polar orthorhombic (Pca21) HfO2 with Y on 6.25% of the cation sites and compensating vacancies on 1.56% of the O sites, (111) film at +2% biaxial strain, one quasi-random Hf30Y2O63 cell, uniform polarization reversal with the polar and spacer layers swapping roles; DFT-PBEsol (remark: not checked against measurements; another path to the same state is lower); switching barrier: 71.1 meV per formula unit
polar Pca2₁ phase of Hf₀.₂₅Zr₀.₇₅O₂ with 6.25 cat.% Gd and compensating vacancies on 1.56% of O sites, cell relaxed to zero stress, single Zr₂₃Hf₇Gd₂O₆₃ SQS, lowest-energy polarization inversion path found with no imposed uniformity, 32 f.u.; DFT-r2SCAN (remark: not checked against measurements); switching barrier: 32.4 meV per formula unit
polar Pca2₁ phase of ZrO₂ with 3.12 cat.% Al and Cl on 1.56% of anion sites, mechanically free, single SQS configuration Zr₃₁AlO₆₃Cl, uniform polarization flip, spacer layers turn polar and polar layers turn into spacers; HSE06 on r²SCAN+rVV10 geometries (remark: not checked against measurements); switching barrier: 35.8 meV per formula unit
In-substituted wurtzite Zn₀.₆₇Mg₀.₃₃O (cation-site fraction 4.17%) with compensating cation vacancies (cation-site fraction 2.08%), zero stress, one Zn₂₉Mg₁₆In₂O₄₈ SQS supercell, coherent switching path through the planar layered-hexagonal structure; HSE06 on r²SCAN+rVV10 geometries (remark: not checked against measurements); switching barrier: 44.0 meV per formula unit
Zn and Zr co-doped wurtzite AlN (8.33% and 8.33% of cation sites, respectively), -2% biaxially strained (0001) film, disorder represented by a single Al₄₀Zn₄Zr₄N₄₈ SQS, concerted polarization flip through the flat-layered hexagonal structure; r²SCAN+rVV10 (remark: not checked against measurements); switching barrier: 504.9 meV per formula unit; energy of the reversed state relative to the start, with the dopants left in place: 3.9 meV per formula unit; spontaneous polarization (half the charge switched along c): 135.8 μC/cm²
polar Pca2₁ phase of ZrO₂ with 6.25 cat.% Tb and compensating vacancies on 1.56% of O sites, stress-free, single Zr₃₀Tb₂O₆₃ special quasirandom structure, collective polarization reversal through the nonpolar tetragonal intermediate; r²SCAN+rVV10 (remark: not checked against measurements); switching barrier: 27.3 meV per formula unit; energy of the reversed state relative to the start, with the dopants left in place: 14.1 meV per formula unit; spontaneous polarization (half the charge switched along c): 47.9 μC/cm²
polar orthorhombic (Pca21) HfO2 with Mg on 6.25% of the cation sites and Mo on 6.25% of the cation sites, stress-free, one quasi-random Hf28Mg2Mo2O64 cell, uniform polarization reversal with the polar and spacer layers swapping roles; DFT (LDA) (remark: not checked against measurements; another path to the same state is lower); switching barrier: 107.0 meV per formula unit
polar orthorhombic (Pca21) HfO2 with Gd on 12.5% of the cation sites and compensating vacancies on 3.12% of the O sites, (111) film at -2% biaxial strain, one quasi-random Hf28Gd4O62 cell, lowest unconstrained path found for polarization reversal in 32 formula units; r²SCAN+rVV10 (remark: not checked against measurements); switching barrier: 54.4 meV per formula unit
wurtzite-type AlN containing 2.08 at.% substitutional arsenic on an anion basis, stress-free Al₄₈N₄₇As supercell, lowest-barrier unconstrained polarization reversal pathway found in 48 f.u.; DFT-PBEsol (remark: not checked against measurements); switching barrier: 86.6 meV per formula unit
Li and Ta co-doped wurtzite AlN (8.33% and 8.33% of cation sites, respectively), cell relaxed to zero stress, single Al₄₀Li₄Ta₄N₄₈ SQS, lowest-energy polarization inversion path found with no imposed uniformity, 48 f.u.; HSE06 on r²SCAN+rVV10 geometries (remark: not checked against measurements); switching barrier: 54.6 meV per formula unit
polar Pca2₁ phase of Hf₀.₂₅Zr₀.₇₅O₂ with 12.5 cat.% Y and compensating vacancies on 3.12% of O sites, cell relaxed to zero stress, single Zr₂₁Hf₇Y₄O₆₂ SQS, lowest-energy polarization inversion path found with no imposed uniformity, 32 f.u.; DFT-r2SCAN (remark: not checked against measurements; a more distorted form of the stress-free polar phase is lower); switching barrier: 11.5 meV per formula unit
Al/Ta co-substituted Pca2₁ Hf₀.₅Zr₀.₅O₂ (Al on 6.25% of cation sites, Ta on 6.25% of cation sites), film orientation (001), -2% biaxial strain, single quasi-random Hf₁₄Zr₁₄Al₂Ta₂O₆₄ supercell, lowest unconstrained path located for switching 32 formula units; DFT (LDA) (remark: not checked against measurements; the path passes a structure below both polar states); switching barrier: 35.6 meV per formula unit
polar orthorhombic (Pca21) ZrO2 with Ti on 12.5% of the cation sites, (111) film at 0% biaxial strain, one quasi-random Zr28Ti4O64 cell, uniform polarization reversal with the polar and spacer layers swapping roles; DFT-r2SCAN (remark: not checked against measurements); switching barrier: 23.6 meV per formula unit; energy of the reversed state relative to the start, with the dopants left in place: -2.9 meV per formula unit; spontaneous polarization (half the charge switched along c): 42.8 μC/cm²
polar orthorhombic (Pca21) HfO2 with Sn on 6.25% of the cation sites, (001) film at +2% biaxial strain, one quasi-random Hf30Sn2O64 cell, lowest unconstrained path found for polarization reversal in 32 formula units; DFT-PBEsol (remark: not checked against measurements; the path passes a structure below both polar states; its saddle is one of uniform reversal); switching barrier: 8.8 meV per formula unit
polar orthorhombic (Pca21) ZrO2 with Sc on 3.12% of the cation sites and H on 1.56% of the anion sites, stress-free, one quasi-random Zr31ScO63H cell, uniform polarization reversal through the tetragonal structure; DFT-PBEsol (remark: not checked against measurements); switching barrier: 40.5 meV per formula unit; energy of the reversed state relative to the start, with the dopants left in place: 3.1 meV per formula unit; spontaneous polarization (half the charge switched along c): 53.1 μC/cm²
polar Pca2₁ phase of ZrO₂ with 6.25 cat.% Ba and compensating vacancies on 3.12% of O sites, Zr₃₀Ba₂O₆₂ SQS (one configuration), (111) film strained biaxially by 0%, collective polarization reversal, anions crossing the cation planes, Pbcm-mediated; HSE06 on r²SCAN+rVV10 geometries (remark: not checked against measurements); switching barrier: 135.8 meV per formula unit
polar o-phase of ZrO₂ (Pca2₁), (011) film, biaxial strain ε = +1%, lowest-lying unconstrained +P to −P path found, 32 f.u.; r²SCAN+rVV10 (remark: not checked against measurements; the saddle is unconfirmed); switching barrier: 13.4 meV per formula unit
Sr and Sn co-doped wurtzite AlN (8.33% and 8.33% of cation sites, respectively), zero stress, one Al₄₀Sr₄Sn₄N₄₈ SQS supercell, coherent switching path through the planar layered-hexagonal structure; HSE06 on r²SCAN+rVV10 geometries (remark: not checked against measurements); switching barrier: 304.9 meV per formula unit
polar Pca2₁ phase of HfO₂ with 6.25 cat.% La and compensating vacancies on 1.56% of O sites, film orientation (111), +1% biaxial strain, single quasi-random Hf₃₀La₂O₆₃ supercell, lowest unconstrained path located for switching 32 formula units; HSE06 on r²SCAN+rVV10 geometries (remark: not checked against measurements); switching barrier: 59.7 meV per formula unit
Al/Ta co-substituted Pca2₁ ZrO₂ (Al on 6.25% of cation sites, Ta on 6.25% of cation sites), (001) layer under equibiaxial strain of -2%, one Zr₂₈Al₂Ta₂O₆₄ special quasi-random cell, domain-wall-free polarization reversal through the tetragonal phase; DFT (LDA) (remark: not checked against measurements); switching barrier: 35.2 meV per formula unit; energy of the reversed state relative to the start, with the dopants left in place: 2.3 meV per formula unit; spontaneous polarization (half the charge switched along c): 58.2 μC/cm²
polar orthorhombic Hf₀.₂₅Zr₀.₇₅O₂ (space group 29) with a cation-site Ti fraction of 6.25%, cell relaxed to zero stress, single Zr₂₃Hf₇Ti₂O₆₄ SQS, lowest-energy polarization inversion path found with no imposed uniformity, 32 f.u.; DFT (LDA) (remark: not checked against measurements; may be too low; the saddle is unconfirmed); switching barrier: 37.1 meV per formula unit
polar Pca2₁ phase of HfO₂ with 6.25 cat.% Mg and compensating vacancies on 3.12% of O sites, film orientation (111), 0% biaxial strain, single quasi-random Hf₃₀Mg₂O₆₂ supercell, lowest unconstrained path located for switching 32 formula units; HSE06 on r²SCAN+rVV10 geometries (remark: not checked against measurements); switching barrier: 36.6 meV per formula unit
In and La co-doped wurtzite AlN (4.17% and 4.17% of cation sites, respectively), zero stress, one Al₄₄In₂La₂N₄₈ SQS supercell, coherent switching path through the planar layered-hexagonal structure; DFT (LDA) (remark: not checked against measurements); switching barrier: 235.5 meV per formula unit; energy of the reversed state relative to the start, with the dopants left in place: 1.6 meV per formula unit; spontaneous polarization (half the charge switched along c): 131.0 μC/cm²
polar Pca2₁ phase of Hf₀.₇₅Zr₀.₂₅O₂ with 12.5 cat.% La and compensating vacancies on 3.12% of O sites, mechanically free, single SQS configuration Hf₂₁Zr₇La₄O₆₂, uniform polarization flip, spacer layers turn polar and polar layers turn into spacers; HSE06 on r²SCAN+rVV10 geometries (remark: not checked against measurements; the band's highest image may be no saddle); switching barrier: 86.6 meV per formula unit
Li and Al co-doped wurtzite ZnO (25% and 25% of cation sites, respectively), cell relaxed to zero stress, single Zn₂₄Li₁₂Al₁₂O₄₈ SQS, lowest-energy polarization inversion path found with no imposed uniformity, 48 f.u.; DFT (LDA) (remark: not checked against measurements); switching barrier: 37.2 meV per formula unit
polar Pca2₁ phase of ZrO₂ with 6.25 cat.% In and compensating vacancies on 1.56% of O sites, Zr₃₀In₂O₆₃ SQS (one configuration), (001) film strained biaxially by 0%, collective polarization reversal, anions crossing the cation planes, Pbcm-mediated; DFT-PBEsol (remark: not checked against measurements); switching barrier: 148.9 meV per formula unit; energy of the reversed state relative to the start, with the dopants left in place: 10.8 meV per formula unit; spontaneous polarization (half the charge switched along c): 66.9 μC/cm²
polar orthorhombic (Pca21) HfO2 with Sc on 6.25% of the cation sites and V on 6.25% of the cation sites, stress-free, one quasi-random Hf28Sc2V2O64 cell, uniform polarization reversal with oxygen crossing the cation planes, through Pbcm; HSE06 on r²SCAN+rVV10 geometries (remark: not checked against measurements); switching barrier: 168.7 meV per formula unit
In-doped wurtzite GaN with In on 16.7% of cation sites, film orientation (0001), 0% biaxial strain, single quasi-random Ga₄₀In₈N₄₈ supercell, lowest unconstrained path located for switching 48 formula units; DFT (LDA) (remark: not checked against measurements); switching barrier: 119.8 meV per formula unit
polar orthorhombic (Pca21) ZrO2 with Er on 6.25% of the cation sites and compensating vacancies on 1.56% of the O sites, (111) film at +2% biaxial strain, one quasi-random Zr30Er2O63 cell, uniform polarization reversal with the polar and spacer layers swapping roles; DFT (LDA) (remark: not checked against measurements); switching barrier: 14.5 meV per formula unit; energy of the reversed state relative to the start, with the dopants left in place: 11.1 meV per formula unit; spontaneous polarization (half the charge switched along c): 43.1 μC/cm²
wurtzite Al₀.₆₇Sc₀.₃₃N carrying Si on the cation sublattice at 4.17% site occupancy and C on the anion sublattice at 4.17% site occupancy, zero stress, one Al₃₀Sc₁₆Si₂C₂N₄₆ SQS supercell, coherent switching path through the planar layered-hexagonal structure; DFT-PBEsol (remark: not checked against measurements); switching barrier: 77.0 meV per formula unit; energy of the reversed state relative to the start, with the dopants left in place: 15.6 meV per formula unit; spontaneous polarization (half the charge switched along c): 106.7 μC/cm²
substoichiometric polar Pca2_1 ZrO₂ with uncompensated oxygen vacancies occupying 3.12% of the O sublattice, film normal (111), +2% biaxial strain, Zr₃₂O₆₂ supercell, collective polarization reversal through the tetragonal phase; DFT-PBEsol (remark: not checked against measurements); switching barrier: 36.3 meV per formula unit; energy of the reversed state relative to the start, with the dopants left in place: 2.5 meV per formula unit; spontaneous polarization (half the charge switched along c): 51.0 μC/cm²
polar orthorhombic (Pca21) HfO2 with Sr on 3.12% of the cation sites and compensating vacancies on 1.56% of the O sites, (001) film at +2% biaxial strain, one quasi-random Hf31SrO63 cell, uniform polarization reversal with the polar and spacer layers swapping roles; DFT-PBEsol (remark: not checked against measurements); switching barrier: 17.7 meV per formula unit; energy of the reversed state relative to the start, with the dopants left in place: 12.8 meV per formula unit; spontaneous polarization (half the charge switched along c): 42.7 μC/cm²